Computed values

SbAsO4, N_O center (site 3 of 3) in a sheet, 1 in 16 by PBEsol+D3 => total magnetization of the cell 1 Bohr magnetons, maximum site-projected spin moment 0.734 Bohr magnetons
KReO4 (C2/c), neutral H interstitial, 24-atom cell by r2SCAN => total magnetization of the cell 1 Bohr magnetons, maximum site-projected spin moment 0.661 Bohr magnetons
monoclinic HfO2 (P21/c), Y substituting for Hf, 1 in 8 by r2SCAN => total magnetization of the cell 1 Bohr magnetons, maximum site-projected spin moment 0.161 Bohr magnetons
lead bismuth zirconium oxide (PbBi2ZrO6) (R3, rhombohedral), neutral Pb_Bi center (site 2 of 2), 30-atom cell by LDA (remark: doubtful: the moment doesn't fit the electron count, so bands are partly filled on this k-mesh) => total magnetization of the cell 0.875 Bohr magnetons, maximum site-projected spin moment 0.186 Bohr magnetons